Calculated properties

According to optB88-vdW, Mo<sub>3</sub>Nb in No. 123 has a density of states N(E) averaged over approximately E<sub>F</sub> ± 0.4 eV of 0.584 states/eV per atom, an isotropic shear modulus μ (Hill approximation) of 102.6 GPa, a Hill Young's modulus E<sub>H</sub> of 268.9 GPa, a C<sub>11</sub> of 425.3 GPa, a C<sub>12</sub> of 144.7 GPa and a C<sub>13</sub> of 142.8 GPa.
According to DFT (r2SCAN), Ti<sub>2</sub>ZrHfN<sub>2</sub> in No. 4 (periodic 2/2 multilayer) has a density of states N(E) averaged over approximately E<sub>F</sub> ± 0.4 eV of 0.465 states/eV per atom.
According to DFT-PBEsol, Mo<sub>2</sub>CrVN<sub>4</sub> in No. 164 (periodic 2/2 multilayer) (remark: doubtful) has a density of states N(E) averaged over approximately E<sub>F</sub> ± 0.4 eV of 0.553 states/eV per atom.
At the DFT-PBEsol level, NiPdGe<sub>2</sub> in No. 26 shows a density of states N(E) averaged over approximately E<sub>F</sub> ± 0.4 eV of 0.286 states/eV per atom.
According to rSCAN, Pd<sub>2</sub>PtMnFe<sub>4</sub> in No. 47 (periodic 1/1 multilayer) has a density of states N(E) averaged over approximately E<sub>F</sub> ± 0.4 eV of 0.652 states/eV per atom, a spin polarization around the Fermi energy of -57.85 % and a largest on-site spin moment of 3.541 μB.
According to DFT (r2SCAN), MnCo<sub>2</sub>Fe in No. 123 has a density of states N(E) averaged over approximately E<sub>F</sub> ± 0.4 eV of 0.751 states/eV per atom, a spin polarization around the Fermi energy of -60.86 % and a largest on-site spin moment of 3.349 μB.
At the DFT-PBE level, CoPd in R-3m (1 + 1 superlattice) shows a density of states N(E) averaged over approximately E<sub>F</sub> ± 0.4 eV of 1.229 states/eV per atom, a spin polarization around the Fermi energy of -73.21 %, a largest on-site spin moment of 1.919 μB, an unscreened plasma energy averaged over polarisation directions of 6.454 eV, a Drude ħω_p (ab-plane component) of 6.668 eV and a Drude plasma energy ħω_p along the c axis of 6.004 eV. Experiment gives CoPd (phase not stated) an ordered moment of 1.97 μB (for Co, neutron diffraction).
At the DFT-PBEsol level, diamond-cubic Ge in Fd-3m shows a density of states N(E) averaged over approximately E<sub>F</sub> ± 0.4 eV of 0.042 states/eV per atom.
At the SCAN level, V4Ga2PN in P-3m1 (1 + 1 superlattice) shows a density of states N(E) averaged over approximately E<sub>F</sub> ± 0.4 eV of 0.710 states/eV per atom.
At the PBE+D3 level, ordered Sn<sub>0.5</sub>Ge<sub>0.5</sub>Se<sub>2</sub> in No. 164 (periodic 2/2 multilayer) shows a density of states N(E) averaged over approximately E<sub>F</sub> ± 0.4 eV of 0.249 states/eV per atom.
According to SCAN, ZrSnSe4 in Cmmm has a density of states N(E) averaged over approximately E<sub>F</sub> ± 0.4 eV of 0.179 states/eV per atom.
At the r2SCAN+D3(BJ) level, HfTiSe2TeS in P3m1 (2 + 2 superlattice) (remark: doubtful) shows a density of states N(E) averaged over approximately E<sub>F</sub> ± 0.4 eV of 0.215 states/eV per atom.
According to DFT (LDA), TaMoSe2S2 in P-6m2 (2 + 2 superlattice) (remark: doubtful) has a density of states N(E) averaged over approximately E<sub>F</sub> ± 0.4 eV of 0.357 states/eV per atom.
At the DFT-PBE level, NbTaCN in No. 28 (periodic 2/2 multilayer) shows a density of states N(E) averaged over approximately E<sub>F</sub> ± 0.4 eV of 0.396 states/eV per atom.
According to DFT-PBE, Zr<sub>3</sub>Hf<sub>3</sub>C<sub>2</sub>N<sub>2</sub> in No. 146 (periodic 2/2 multilayer) has a density of states N(E) averaged over approximately E<sub>F</sub> ± 0.4 eV of 0.577 states/eV per atom.
According to DFT (r2SCAN), VMoTe<sub>2</sub>Se<sub>2</sub> in No. 156 has a density of states N(E) averaged over approximately E<sub>F</sub> ± 0.4 eV of 0.225 states/eV per atom, a spin polarization around the Fermi energy of 5.47 % and a largest on-site spin moment of 1.141 μB.